DFT results

HfSiC$_{2}$ (11$\bar{2}$0) surface in R3m, rhombohedral, 8.3 Å film by HSE06@PBE → calculated minimum vertical band gap 1.570 eV
CsHClF (010) surface in Ima2, orthorhombic, 3.4 Å film by PBEsol → calculated minimum vertical band gap 5.059 eV
BeO (110) surface in P4$_{2}$/mnm, tetragonal, 8.2 Å film by HSEsol (remark: doubtful: the cell's symmetry or starting geometry may have kept it from a lower structure) → calculated minimum vertical band gap 3.960 eV; vs lab value: bulk BeO (P63mc): band gap = 10.6 eV
GaAlTe$_{2}$ in P3m1, trigonal, atomically thin sheet, 2 layers by PBE+D3(BJ) → calculated minimum vertical band gap 1.808 eV